InSbSSe2 [P3m1] was studied in PET-OMAD-S+D3(BJ) (machine-learned potential), where its lowest zone-center optical phonon frequency (negative if imaginary) equals 47.96 cm^-1. Within DFT (PBEsol), Li2PbCrO4 [I-42m] is found to have a lowest zone-center optical phonon frequency (negative if imaginary) of 87.10 cm^-1. NiAuAl4 [P3m1] was studied in EAM (force field) (remark: doubtful: it relaxed to a cell whose proportions differ from the given one's by over 8%), where its lowest zone-center optical phonon frequency (negative if imaginary) equals 37.66 cm^-1. Within Stillinger-Weber (force field), Zn3STe2 [Imm2] is found to have a lowest zone-center optical phonon frequency (negative if imaginary) of 81.00 cm^-1. Y2BiN2 [I4/mmm] was studied in DFT (PBEsol), where its lowest zone-center optical phonon frequency (negative if imaginary) equals 43.53 cm^-1. Ca2Cu2ZnO2S2 [I4/mmm] was studied in MACE-MPA-0 (machine-learned potential), where its lowest zone-center optical phonon frequency (negative if imaginary) equals -44.27 cm^-1. Rh5RuAl6 [Cmmm] was studied in DFT (PBEsol), where its lowest zone-center optical phonon frequency (negative if imaginary) equals 139.7 cm^-1. Within r2SCAN meta-GGA, CaLuSeS [P4mm] is found to have a lowest zone-center optical phonon frequency (negative if imaginary) of 55.16 cm^-1. Within GFN1-xTB (tight binding), MoW6 [C2/m] is found to have a lowest zone-center optical phonon frequency (negative if imaginary) of 81.10 cm^-1. C9H6FeO8 [P-1] was studied in PET-MAD-S 1.6+D3(BJ) (machine-learned potential), where its lowest zone-center optical phonon frequency (negative if imaginary) equals 38.96 cm^-1. Within rVV10, C50H48N6S2 [P-1] is found to have a lowest zone-center optical phonon frequency (negative if imaginary) of 35.70 cm^-1. Hg3SeTe2 [I-4m2] (at 4 GPa) was studied in Stillinger-Weber (force field), where its lowest zone-center optical phonon frequency (negative if imaginary) equals 44.97 cm^-1. Within SevenNet-l3i5 (machine-learned potential), Mo3W3Sn2 [R-3] is found to have a lowest zone-center optical phonon frequency (negative if imaginary) of 83.97 cm^-1. gray As [R-3m] ([1-100] axis strained uniaxially by +1%) was studied in PET-OMAD-S+D3(BJ) (machine-learned potential) (remark: doubtful: it relaxed to a cell whose proportions differ from the given one's by over 8%), where its lowest zone-center optical phonon frequency (negative if imaginary) equals 138.4 cm^-1. Within SG4, Cu3AuS2 [R32] is found to have a lowest zone-center optical phonon frequency (negative if imaginary) of 37.89 cm^-1, an average high-frequency dielectric constant of 12.05 and an isotropically averaged refractive index n(λ → ∞) of 3.471. Within SevenNet-0+D3(BJ) (machine-learned potential), Ba2HgSe2F2 [P-4m2] is found to have a lowest zone-center optical phonon frequency (negative if imaginary) of 32.28 cm^-1. Within MACE-MPA-0 (machine-learned potential), Ti2Ni3Si4 [P-3m1] is found to have a lowest zone-center optical phonon frequency (negative if imaginary) of 56.32 cm^-1. Within DFT (PBEsol), Ag2PtI3Br [Amm2] is found to have a lowest zone-center optical phonon frequency (negative if imaginary) of -65.12 cm^-1. MgV2O2F8 [C2/m] was studied in PET-OMAD-S+D3(BJ) (machine-learned potential), where its lowest zone-center optical phonon frequency (negative if imaginary) equals 41.20 cm^-1. Within PET-MAD-S 1.6 (machine-learned potential), Sc2AuGa3 [P3m1] is found to have a lowest zone-center optical phonon frequency (negative if imaginary) of 96.24 cm^-1. Within WC, a sheet of WS2 is found to have a lowest zone-center optical phonon frequency (negative if imaginary) of 292.7 cm^-1. Sc4ZrFe5 [P4/mmm] was studied in MACE-MPA-0 (machine-learned potential), where its lowest zone-center optical phonon frequency (negative if imaginary) equals 50.83 cm^-1. CaRu2BGe2 [P4/mmm] was studied in DFT (PBEsol), where its lowest zone-center optical phonon frequency (negative if imaginary) equals 32.05 cm^-1. C38H22 [P21/c] (at 2 GPa) was studied in r2SCAN+D3(BJ), where its lowest zone-center optical phonon frequency (negative if imaginary) equals 40.27 cm^-1. Within SevenNet-l3i5 (machine-learned potential), NaBe4P3 [R-3m] is found to have a lowest zone-center optical phonon frequency (negative if imaginary) of 108.3 cm^-1. Within SevenNet-l3i5 (machine-learned potential), UReB3 [P63/mmc] (+1.2% (0001) biaxial strain) is found to have a lowest zone-center optical phonon frequency (negative if imaginary) of 95.77 cm^-1. Within SOGGA11, ZnAl2SnN4 [Pm] is found to have a lowest zone-center optical phonon frequency (negative if imaginary) of 109.2 cm^-1. Within r2SCAN meta-GGA, Sc2Ru3Co [R-3m] is found to have a lowest zone-center optical phonon frequency (negative if imaginary) of 114.3 cm^-1. Hf3V2In3 [Immm] was studied in DFT (PBEsol), where its lowest zone-center optical phonon frequency (negative if imaginary) equals 59.84 cm^-1. C7H6N4S [P-1] (P = 1.5 GPa) was studied in r2SCAN+D3(BJ), where its lowest zone-center optical phonon frequency (negative if imaginary) equals 62.24 cm^-1. Co8Pd3 [C2/m] was studied in SevenNet-0 (machine-learned potential), where its lowest zone-center optical phonon frequency (negative if imaginary) equals 67.56 cm^-1. Within MACE-MPA-0 (machine-learned potential), PuIr3B2 [P6/mmm] (+1.6% (0001) biaxial strain) is found to have a lowest zone-center optical phonon frequency (negative if imaginary) of 67.17 cm^-1.